First-principles data

| Formula | Space group | Case | Functional | Remark | Result |
|---|---|---|---|---|---|
| MeOH adsorbed on α-cristobalite SiO2(101) with 2.4 OSiMe3 and 2.4 OH per nm² | - | not dissociated, surface concentration 0.61E14 cm-2 | CCSD(T)-corrected RPA+rSE//r²SCAN+rVV10 | not checked against measurements; one of several forms of this termination | adsorption energy (negative if bound) -0.69 eV |
| *AlCl2F → *AlClF + *Cl on the Al/Ir-terminated IrAl(110) facet | - | - | optB88-vdW//rev-vdW-DF2 | this method puts whole depositions too far uphill | reaction energy (each species adsorbed separately) 0.08 eV |
| aqueous conversion of [Zr(CH3O3S)(OH)3(H2O)2] (distorted octahedral, singlet, ligand bound by 1 sulfuryl O) to [Zr(CH3O3S)(OH)3(H2O)] (trigonal bipyramidal, singlet, ligand bound by 1 sulfuryl O) | - | balanced by liquid water; ligand, in any protonation state: methanesulfonate | r²SCAN-D4/SMD//B3LYP-D4 with no outer waters | not checked against measurements | standard Gibbs energy change at 25 °C 22.7 kJ/mol |
| H transfer to the surface, BHOC(CF3)(CHC(CF3)(O))* → BOC(CF3)(CHC(CF3)(O))* + H*, on Rh(211) | - | - | r²SCAN+rVV10//rev-vdW-DF2 | not checked against measurements; the slab's lower magnetic state isn't used | reaction energy (each species adsorbed separately) -0.96 eV |
| low-density a-InGaZnO4 model with ρ = 4.75 g·cm⁻³ | - | O atom (bonded to 3 In and 1 Ga; 3.91 Å from the defect) at interstitial H (charge -1; as a hydroxyl; nearest metals Ga at 2.4 Å, Zn at 2.6 Å, In at 2.8 Å, Zn at 3.3 Å and Zn at 3.4 Å) | DFT-r2SCAN | such values missed their lab check; a learned potential made the glass; metals trap two of the electrons, and in HSE06 such forms are almost never as stable as charge +1; includes a lasting rearrangement of the glass | quadrupole coupling C_Q of ¹⁷O -4.08 MHz; field-gradient asymmetry η 0.12 |
| amorphous Al2O3 with 7.2 F per nm² | - | surface Al atom (bonded to F and 4 O, and to Cl of the adsorbate; 1.7 Å below the adsorbate-free surface's top heavy atom) beside intact adsorbed AlCl3, coverage 0.90 per nm² | HSE06 ΔSCF on r²SCAN+rVV10 geometries | its lab check passed, but had no case like this; one small patch, and a learned potential made the glass; the surface is metastable, as it has a lower form; its calibration, in a metal, may not carry over; a bond of the surface opens | core-level Al 2p3/2 binding energy (from the vacuum level of the adsorbate-free surface, calibrated to one measured line) 81.81 eV |
| gas-phase dissociation IrMe⁺ → Ir⁺ + CH3 | - | - | ωB97M-V//ωB97X-D3(BJ) | not checked against measurements; a ground state's spin is unsure | dissociation energy at 0 K 3.41 eV |
| Si0.5Ge0.5(100)-(2×1), with one H on each dimer atom | - | etch step (*Ge)2(*GeH)SiH + H(g) → (*Ge)(*GeH)SiH2 + *Ge• (H• breaking the Si-Ge back bond, from the Si side), at a site with one Si that starts bonded to H at 1.49, Ge at 2.38, Ge at 2.39 and Ge at 2.45 Å, whose 2.39 Å bond breaks, 1.22 nm² cell | r²SCAN+rVV10 | this method missed its lab check on barriers; no saddle was found; one random arrangement of the alloy; semilocal DFT tends to lower or remove radicals' barriers | activation barrier (from the start of the path) 0.00 eV |
| the reaction SiClOH* → OH* + SiCl* on Si-terminated tetragonal MoSi2(112) | - | - | harmonic transition-state theory on r²SCAN+rVV10//rev-vdW-DF2 | the same calculation in rev-vdW-DF2 missed its lab check on barriers; the surface itself rearranges | log10 of the forward rate constant in s⁻¹ (200 °C) 7.3; log10 of the forward rate constant in s⁻¹ (300 °C) 8.2; log10 of the forward rate constant in s⁻¹ (400 °C) 8.8; log10 of the backward rate constant in s⁻¹ (300 °C, per site at unit coverages) 6.1 |
| wurtzite AlN | No. 186 | vacancy-mediated In diffusion on the Al sublattice, path: the lowest for long-range travel within one plane, charge -3 | DFT-r2SCAN | not checked against measurements | migration barrier 2.39 eV |
| fluorosilicate glass (SiOF) with 7% F (modelled as Si36F8O68) | - | one NH3 molecule, at one cell's bottleneck, centred 2.37 Å from the nearest atom of the undisturbed glass, closest contact H to F 1.89 Å | transition-state theory on r²SCAN+rVV10 | not checked against measurements; the glass is a bond-switching model; uncertain by an order of magnitude or more; a real film may be far more permeable | log10 of the permeability in mol/(m s Pa) (that cell's, dilute gas, 200 °C) -15.5; log10 of the permeability in mol/(m s Pa) (that cell's, dilute gas, 400 °C) -15.3; log10 of the permeability in mol/(m s Pa) (that cell's, dilute gas, 900 °C) -14.9 |
| clean W(110) | - | reaction Mo(CO)6 → Mo(CO)5* + CO* at a full inhibitor layer of N,N-dimethylaniline (bound by PhNMe2 → C8H10N* + ½ H2; 2.0 per nm²), 1.48 nm² surface unit cell | rev-vdW-DF2//r²SCAN+rVV10 | not checked against measurements | transition-state energy (relative to the separated reactants) 0.14 eV; activation barrier (from the adsorbed state) 0.50 eV; shift of the transition-state energy by the inhibitor (inhibited less uninhibited surface, each at its best site) 4.98 eV; reaction energy (from the separated reactants to the adsorbed products) -1.79 eV |
| orthorhombic HfSi2 | No. 63 | C_Si defect, 4c silicon site, first neighbor another silicon atom 2.58 Å away | DFT-r2SCAN | - | relaxation volume (216-site supercell) -4.3 Å³; distance from the defect atom to the nearest Si atom 2.06 Å; displacement of the C defect atom from the center of its site 0.54 Å; Bader charge of the C defect atom -1.76 e |
| amorphous In-Ga-Zn oxide (In:Ga:Zn = 1:1:2) | - | O atom (bonded to 1 Ga and 2 Zn; 3.12 Å from the defect) at an O vacancy holding one H (charge +1; as H on metal; the missing O was bonded to 1 In, 1 Ga and 2 Zn; nearest metals Zn at 1.6 Å, In at 2.0 Å, Ga at 2.5 Å, Zn at 3.1 Å and Zn at 3.3 Å) | DFT-r2SCAN | such values missed their lab check; a learned potential made the glass; includes a lasting rearrangement of the glass | quadrupole coupling C_Q of ¹⁷O 6.00 MHz; field-gradient asymmetry η 0.14 |
| amorphous In-Zn oxide (In:Zn = 1:3) | - | O atom (bonded to 1 In and 3 Zn at 1.97 to 2.26 Å), defect-free, quenched sample 1 | DFT-r2SCAN | such values missed their lab check; a learned potential made the glass | quadrupole coupling C_Q of ¹⁷O -3.25 MHz; field-gradient asymmetry η 0.87 |
| bare Mo(110) | - | N,N-dimethylaniline adsorbed, 1.12 nm² cell | r²SCAN+rVV10 | - | change in the cell's dipole moment on adsorption (positive if its positive end points outward) 0.80 e Å; change in work function on adsorption -1.33 eV; zero-point correction to the adsorption energy -0.08 eV; harmonic entropy of adsorption (250 °C, 1 bar) -231 J/(mol K) |